Simulation summary

r2SCAN predicts that a Ba_{Al} center in ordered In0.5Al0.5P (P-4m2, tetragonal) has a nearest-neighbour Ba–P distance, charge state +2 of 3.01 Å, a magnitude of the Ba displacement from its lattice site for defect charge +2 of 0.87 Å, a nearest-neighbour Ba–P distance, charge state 0 of 2.89 Å, a magnitude of the Ba displacement from its lattice site for defect charge 0 of 0.67 Å, a nearest-neighbour Ba–P distance, charge state -1 of 2.95 Å and a magnitude of the Ba displacement from its lattice site for defect charge -1 of 0.63 Å.